formula; system; theory; remark; result
B-doped 3C-SiC (F-43m) with 3.7% of the C sites substituted (1.8×10²¹ cm⁻³); periodic array of neutral dopants, at the undoped r2SCAN lattice, no spin-orbit coupling; LAK on r2SCAN geometries; "not checked against measurements; its carriers are neither clearly free nor bound; the valence band edge is ill-defined"; "shift of the lowest minority-spin VBM-derived level upon doping -0.293 eV; minority-spin spectral weight carried by the lowest level arising from the splitting of the valence band maximum (VBM) 45 %; shift of the second-lowest minority-spin VBM-derived level upon doping 0.537 eV; spectral weight of the second-lowest minority-spin level derived from the valence-band edge 53 %"
Ge-doped 3C-SiC (F-43m, 4.5×10²⁰ cm⁻³, 0.926% of C sites substituted); periodic array of neutral dopants, at the undoped r2SCAN lattice, no spin-orbit coupling; TASK on r2SCAN geometries; "not checked against measurements; the valence band edge is ill-defined"; "doping-induced shift of the lowest sublevel of the split valence band edge -0.117 eV; VBM spectral weight (lowest split component) 65 %; energy of the second-lowest VBM-derived level in the doped crystal relative to the undoped VBM 0.332 eV; spectral weight of the second-lowest VBM-derived level 32 %"